Crystal & Symmetry & Method & Remark & Result \\
\hline
Ca$_{2}$SnTe$_{3}$ & P-3m1, no. 164 & PBEsol & doubtful & static dielectric constant 24.7 \\
HgCdSSe & P63mc & HISS & - & calculated minimum direct band gap 1.164 eV \\